Calculated properties

formula; space group; system; method; remark; result
4H-SiC; P63mc; Sc on Si's site, 4H polytype, quasi-cubic (k) Si site, charge -1, no free-carrier scattering, 1e20 defects/cm³; HSE06 (partly with r2SCAN force constants) + T-matrix and Boltzmann transport; "the same calculation in r2SCAN missed its lab check on dopants that give free carriers; the defect's scattering is probably a little low; from a small supercell, whose images affect the defect strongly"; "lattice thermal conductivity at 300 K (perpendicular to c) 236 W/(m K); lattice thermal conductivity at 300 K (along c) 198 W/(m K)"
α-Al2O3; R-3c; Si on Al's site, charge -1, no free-carrier scattering, 1e20 defects/cm³, averaged over directions; PBEsol (partly with r2SCAN force constants) + T-matrix and Boltzmann transport; "the same calculation in r2SCAN missed its lab check on dopants that give free carriers; the defect's scattering is probably a little low; rough, as a distortion around the defect is nearly unstable"; lattice thermal conductivity at 300 K (with only the defect's force-constant change) 23.2 W/(m K)
cubic BAs; F-43m; As-site O (O_As), charge -1, 2 unpaired electrons, O relaxed off the site, no free-carrier scattering, 1e20 defects/cm³; HSE06 (partly with r2SCAN force constants) + T-matrix and Boltzmann transport; "the same calculation in r2SCAN missed its lab check on dopants that give free carriers; leaves out scattering by the defect's spin or reorientation; from a small supercell, whose images affect the defect strongly"; "lattice thermal conductivity at 300 K (with only the defect's mass change) 247 W/(m K); lattice thermal conductivity at 300 K (with only the defect's force-constant change) 114 W/(m K)"
Si; -; Bi at a substitutional site (Bi_Si), charge +1, no free-carrier scattering; r2SCAN + T-matrix and Boltzmann transport; "this method missed its lab check on dopants that give free carriers; rough, as it's largely extrapolated to long waves"; lattice thermal conductivity at 300 K (1e21 defects/cm³) 16.1 W/(m K)
GaSb; -; Ga-site Ge (Ge_Ga), charge +1, no free-carrier scattering, 1e20 defects/cm³; HSE06 (partly with r2SCAN force constants) + T-matrix and Boltzmann transport; "the same calculation in r2SCAN missed its lab check on dopants that give free carriers; the defect's scattering is probably a little low; the change in the bonds probably reaches beyond the atoms calculated"; lattice thermal conductivity at 300 K (with only the defect's force-constant change) 38.5 W/(m K)
alpha-Ga2O3; -; Ga-site Ta (Ta_Ga), charge +2, no free-carrier scattering, 1e20 defects/cm³; r2SCAN + T-matrix and Boltzmann transport; "this method missed its lab check on dopants that give free carriers; the defect's scattering is probably a little low"; "lattice thermal conductivity at 300 K (perpendicular to c) 12.8 W/(m K); lattice thermal conductivity at 300 K (along c) 13.8 W/(m K)"
monoclinic ZrO2; -; Zr-site B (B_Zr), charge -1, B relaxed off the site, like an interstitial beside a vacancy, no free-carrier scattering, 1e20 defects/cm³, averaged over directions; HSE06 (partly with r2SCAN force constants) + T-matrix and Boltzmann transport; "the same calculation in r2SCAN missed its lab check on dopants that give free carriers; the host's anharmonic force constants fit less well than usual"; lattice thermal conductivity at 300 K (with only the defect's mass change) 10.7 W/(m K)
wurtzite InN; P63mc; P on N's site, neutral, 1e20 defects/cm³, averaged over directions; r2SCAN + T-matrix and Boltzmann transport; this method missed its lab check; "lattice thermal conductivity at 300 K (with only the defect's mass change) 115 W/(m K); lattice thermal conductivity at 300 K (with only the defect's force-constant change) 72.0 W/(m K)"